DFT results

Crystal; Space group; Theory; Formation energy [eV/atom]
Ir5Pt3; I-4m2; MACE-MPA-0 (machine-learned potential); 0.08
Cu2Ag4Au3Sb3; P3m1, No. 156; PBEsol; 0.16
Mg2PbAs2O8; R-3, No. 148; HSE06; -1.85
Ga2F3; C2/m, No. 12; PBEsol; -1.99